CCSD(T)//ωB97X-D3(BJ) gives the gas-phase DEA channel HCNH + e⁻ → NH⁻ + CH (parent molecule: iminomethyl radical) (remark: not checked against measurements) a thermochemical threshold energy at 0 K of 6.58 eV.
ωB97M-V//ωB97X-D3(BJ) gives gas-phase dissociative attachment (e + IrCl3(OH) → OH + IrCl3⁻) (remark: not checked against measurements; a ground state's spin is unsure) a thermochemical threshold energy at 0 K of -1.17 eV.
ωB97M-V//ωB97X-D3(BJ) predicts that the gas-phase dissociative ionization e⁻ + InHBr → InBr + H⁺ + 2 e⁻ (remark: not checked against measurements) has a thermochemical threshold energy at 0 K of 14.29 eV.
ωB97M-V//ωB97X-D3(BJ) predicts that the gas-phase dissociative ionization e⁻ + Ru(CO)4(NMe3) → Ru(CO)4 + NMe3⁺ + 2 e⁻ (remark: not checked against measurements) has a thermochemical threshold energy at 0 K of 8.77 eV.
B2GP-PLYP-D3(BJ)//ωB97X-D3(BJ) gives the gas-phase dissociative electron attachment e⁻ + GaMe(OEt) → Ga(OEt) + CH3⁻ (remark: not checked against measurements) a thermochemical threshold energy at 0 K of 0.91 eV.
ωB97M-V//ωB97X-D3(BJ) gives the gas-phase ion-pair formation e⁻ + MoO2Cl(NMe2) → MoO2(NMe2)⁺ + Cl⁻ + e⁻ (remark: not checked against measurements) a thermochemical threshold energy at 0 K of 8.76 eV.
CCSD(T)//ωB97X-D3(BJ) gives the gas-phase dissociative ionization e⁻ + YMe3 → YMe2⁺ + CH3 + 2 e⁻ (remark: not checked against measurements) a thermochemical threshold energy at 0 K of 8.60 eV.
r2SCAN-D4//ωB97X-D3(BJ) gives the reaction W(CO)$_5$(NH$_3$)(g) + e⁻ → W(CO)$_5$⁺(g) + NH$_3$(g) + 2e⁻ (remark: not checked against measurements) a thermochemical threshold energy at 0 K of 9.97 eV.
ωB97M-V//ωB97X-D3(BJ) gives the gas-phase DI channel e⁻ + C$_3$H$_6$ → 2e⁻ + CH$_3$CCH$_2$⁺ + H (parent molecule: propene) a thermochemical threshold energy at 0 K of 11.90 eV.
r2SCAN-D4//ωB97X-D3(BJ) predicts that the gas-phase dissociative electron attachment e⁻ + HfCl4(NHMe2) → HfCl3(NHMe2) + Cl⁻ (remark: not checked against measurements) has a thermochemical threshold energy at 0 K of 1.54 eV.
ωB97M-V//ωB97X-D3(BJ) predicts that the gas-phase ion-pair formation e⁻ + Fe(CO)3(PH3) → Fe(CO)3⁻ + PH3⁺ + e⁻ (remark: not checked against measurements; a ground state's spin is unsure) has a thermochemical threshold energy at 0 K of 9.64 eV.
CCSD(T)//ωB97X-D3(BJ) predicts that the gas-phase ion-pair formation e⁻ + AlMe2(SH) → AlMe(SH)⁺ + CH3⁻ + e⁻ (remark: not checked against measurements) has a thermochemical threshold energy at 0 K of 10.17 eV.
PBE0-D3(BJ)//ωB97X-D3(BJ) predicts that the gas-phase ion-pair formation e⁻ + RhCp(cod) → RhCp⁻ + cod⁺ + e⁻ (cod: 1,5-cyclooctadiene) (remark: not checked against measurements; the double hybrid and the other functionals disagree) has a thermochemical threshold energy at 0 K of 11.32 eV.
ωB97M-V//ωB97X-D3(BJ) predicts that the gas-phase dissociative ionization e⁻ + Ti(C5Me5)(OMe) → Ti(OMe) + C5Me5⁺ + 2 e⁻ (remark: not checked against measurements; a ground state's spin is unsure) has a thermochemical threshold energy at 0 K of 11.16 eV.
B2GP-PLYP-D3(BJ)//ωB97X-D3(BJ) predicts that the gas-phase dissociative ionization e⁻ + BMe2(iPr) → BMe2⁺ + iPr + 2 e⁻ (remark: not checked against measurements) has a thermochemical threshold energy at 0 K of 9.98 eV.
r2SCAN-D4//ωB97X-D3(BJ) gives the gas-phase ion-pair formation e⁻ + InMe(NMe2)2 → In(NMe2)2⁺ + CH3⁻ + e⁻ (remark: not checked against measurements; a ground state's spin is unsure) a thermochemical threshold energy at 0 K of 8.93 eV.
r2SCAN-D4//ωB97X-D3(BJ) predicts that the gas-phase ion-pair formation e⁻ + MoCp2(OMe)2 → MoCp2(OMe)⁺ + OCH3⁻ + e⁻ (remark: not checked against measurements) has a thermochemical threshold energy at 0 K of 6.47 eV.
B2GP-PLYP-D3(BJ)//ωB97X-D3(BJ) predicts that the gas-phase ion-pair formation e⁻ + RhCp(C4H6) → Rh(C4H6)⁺ + Cp⁻ + e⁻ (ligand: butadiene) (remark: not checked against measurements) has a thermochemical threshold energy at 0 K of 9.00 eV.
B2GP-PLYP-D3(BJ)//ωB97X-D3(BJ) gives the gas-phase dissociative ionization e⁻ + Ru(PhEt)(C4H6) → Ru(PhEt) + 1,3-C4H6⁺ + 2 e⁻ (PhEt: ethylbenzene, ligand: butadiene) (remark: not checked against measurements) a thermochemical threshold energy at 0 K of 12.77 eV.
ωB97M-V//ωB97X-D3(BJ) gives the gas-phase DEA channel InH$_2$(NH$_2$) + e⁻ → InH$_2$⁻ + NH$_2$ (remark: not checked against measurements) a thermochemical threshold energy at 0 K of 1.94 eV.
ωB97M-V//ωB97X-D3(BJ) gives the gas-phase dissociative electron attachment e⁻ + GeH2(GeH3) → GeH2⁻ + GeH3 (remark: not checked against measurements) a thermochemical threshold energy at 0 K of 0.79 eV.
PBE0-D3(BJ)//ωB97X-D3(BJ) predicts that ion-pair dissociation of gaseous LuI into Lu⁺ and I⁻ by electron impact (remark: not checked against measurements) has a thermochemical threshold energy at 0 K of 6.53 eV.
PBE0-D3(BJ)//ωB97X-D3(BJ) predicts that the gas-phase DEA channel SiCl$_2$(OH$_2$) + e⁻ → SiCl$_2$⁻ + H$_2$O (remark: not checked against measurements) has a thermochemical threshold energy at 0 K of -0.81 eV.
r2SCAN-D4//ωB97X-D3(BJ) gives the gas-phase dissociative ionization e⁻ + LaCl3(OMe2) → LaCl3 + Me2O⁺ + 2 e⁻ (remark: not checked against measurements) a thermochemical threshold energy at 0 K of 10.61 eV.
PBE0-D3(BJ)//ωB97X-D3(BJ) gives the gas-phase electron-impact dissociative ionization CrF$_3$ + e⁻ → F⁺ + CrF$_2$ + 2e⁻ (remark: not checked against measurements) a thermochemical threshold energy at 0 K of 21.99 eV.
CCSD(T)//ωB97X-D3(BJ) predicts that the gas-phase dissociative electron attachment e⁻ + SiMe(NC4H8) → SiMe + NC4H8⁻ (ligand: pyrrolidino) (remark: not checked against measurements) has a thermochemical threshold energy at 0 K of 3.43 eV.
CCSD(T)//ωB97X-D3(BJ) gives the gas-phase ion-pair dissociation e⁻ + SbOF → SbO⁺ + F⁻ + e⁻ (remark: not checked against measurements) a thermochemical threshold energy at 0 K of 9.35 eV.
CCSD(T)//ωB97X-D3(BJ) predicts that the polar dissociation of an isolated CF$_2$=CH molecule to CF$_2$C⁺ and H⁻ by electron impact (parent molecule: 2,2-difluorovinyl radical) (remark: not checked against measurements) has a thermochemical threshold energy at 0 K of 14.40 eV.
CCSD(T)//ωB97X-D3(BJ) gives the gas-phase dissociative electron attachment e⁻ + AlMe2(O2CH) → AlMe2⁻ + O2CH (remark: not checked against measurements) a thermochemical threshold energy at 0 K of 5.20 eV.
ωB97M-V//ωB97X-D3(BJ) gives the gas-phase DI channel e⁻ + SiF$_2$ → 2e⁻ + SiF⁺ + F (remark: not checked against measurements) a thermochemical threshold energy at 0 K of 13.83 eV.
PBE0-D3(BJ)//ωB97X-D3(BJ) gives the dissociative attachment process e + SCl$_3$ → Cl⁻ + SCl$_2$ in the gas phase (remark: not checked against measurements) a thermochemical threshold energy at 0 K of -2.56 eV.
CCSD(T)//ωB97X-D3(BJ) gives dissociative electron attachment to gas-phase NiCl(OH) yielding Ni(OH)⁻ + Cl (remark: not checked against measurements; a ground state's spin is unsure) a thermochemical threshold energy at 0 K of 3.20 eV.